Computed values

SG4 predicts that Sn3Si4Ge2C3 (No. 8) has an energy of mixing from SnGe2C and SnSi2C in the R3m structure of 36.67 meV/atom.